First-principles data

## Fe₂PdNi in I4/mmm, (100)-oriented surface, 5.4 Å slab
HSE06 results
remark: doubtful: the cells may be in different spin or electronic states, so their differences needn't come from the stated change
electronic density of states near the Fermi level (within about 0.2 eV): 0.287 states/eV per atom
near-EF spin polarization: -18.81 %

## SrRu₂GeP in I4mm
r²SCAN results
electronic density of states near the Fermi level (within about 0.4 eV): 0.436 states/eV per atom

## GaAlAs2 in Pm, neutral Ga interstitial, 48-atom cell, from the pure elements
PBEsol results
E_f: 2.54 eV

## MnAuZn₂ in I4̄m2, (100)-oriented surface, 4.0 Å slab
HSE06 results
workfunction: 3.98 eV

## TiCoPtAl in I-4m2, Hf substituting for Ti, 1 in 8
r²SCAN results
lattice parameter along the a axis: 3.945 Å
lattice constant c: 7.057 Å
average nearest-neighbor distance at the 12-coordinate dopant site: 2.740 Å
volume change per atom: 1.263 %

## YAlN₂ in Pna2₁, (010)-oriented surface, 10.5 Å slab
optB88-vdW results
remark: doubtful: it includes the strain energy of another functional's geometry
surface energy σ: 1.72 J m-2

## RhAl₃ in P6₃/mmc, (112̄0)-oriented surface, 10.6 Å slab
HISS results
remark: doubtful: it includes the strain energy of another functional's geometry
surface energy σ: 1.41 J m-2

## Ti₅VC₃N₃ in Pm, neutral N-site vacancy (next to 5 Ti and 1 V), 24-atom host supercell, chemical potentials taken from the elemental phases
MACE-MPA-0 (machine-learned potential) results
E_f: 2.71 eV